LiZnPS4 (lithium zinc thiophosphate) (I-4, no. 82)
functional: r2SCAN meta-GGA
piezoelectric stress coefficient e33 maximized over crystal orientation: 0.10 C m⁻²
effective d33 along the optimum direction: 3.2 pC/N
largest piezoelectric shear constant d: 14.7 pC/N
magnitude of the hydrostatic piezoelectric coefficient dh: 0.0 pC/N
highest longitudinal piezoelectric coefficient g: 49.0 mV m/N
square of the maximum thickness-mode electromechanical coupling factor: 0.2 %

YSeS (Immm, no. 71)
functional: r2SCAN + SOC
remark: The undoped crystal's own electrons and holes change the coefficient by 10 μV/K or more up to 10¹⁸ per cm³ at 600 K and up to 10²⁰ at 900 K, and the second set's often at heavier doping and lower temperature too. Those values, of which some even have their sign reversed, hang on the gap, and on giving electrons and holes the same relaxation time. r2SCAN usually makes a gap too narrow. HSE06 gives these bands a gap of 1.24 eV
ni at 600 K: 3.1e+17 per cm³
ni at 900 K: 5e+18 per cm³

AgGeSiP3 (Cm, no. 8)
functional: r2SCAN meta-GGA
average frequency weighted by the Ag partial VDOS: 94 1/cm
average frequency weighted by the Ge partial VDOS: 188 1/cm
average frequency weighted by the Si partial VDOS: 337 1/cm
average frequency weighted by the P partial VDOS: 299 1/cm

Mo2Se3S (P3m1, no. 156)
functional: r2SCAN and r2SCAN+rVV10
largest linear electro-optic coefficient: 2.54 pm/V
(n³r)_max: 42.6 pm/V
maximum n³r/ε with ε along the applied field: 6.44 pm/V

Nb2RuPdSn2 (I-42d)
functional: r2SCAN meta-GGA
remark: signs depend on the cell's orientation
NLO coefficient d14: -222 pm/V

BaCuAs (P-6m2, no. 187)
functional: HSE06 + SOC
a-axis electrical conductivity per relaxation time σ/τ of the undoped material at 600 K: 0.10 ×10¹⁸ per Ω m s
a-axis electrical conductivity per relaxation time σ/τ of the undoped material at 900 K: 1.0 ×10¹⁸ per Ω m s
intrinsic c-axis conductivity normalised by the relaxation time τ at 600 K: 0.027 ×10¹⁸ per Ω m s
intrinsic c-axis conductivity normalised by the relaxation time τ at 900 K: 0.27 ×10¹⁸ per Ω m s

Sr2Cu(PO4)2 (C2/m)
functional: r2SCAN meta-GGA
remark: without LO-TO splitting
maximum zone-center phonon frequency (no LO-TO splitting): 1127 1/cm

beta-chromium arsenate, temp. 300 K
functional: r2SCAN+U
frequency at which the normalised accumulated lattice thermal conductivity reaches 50%: 77 1/cm
frequency at which the normalised accumulated lattice thermal conductivity reaches 90%: 182 1/cm